Simulation summary

| formula | symmetry | system | functional | result |
|---|---|---|---|---|
| arsenic | P-3m1, trigonal | freestanding sheet, 2L | r2SCAN+D3(BJ) | cleavage energy 0.33 J/m² |
| TaCoCuAl | P4mm, tetragonal | gold replacing cobalt, on 1 of 8 sublattice sites | DFT (PBEsol) | substitution energy 0.99 eV |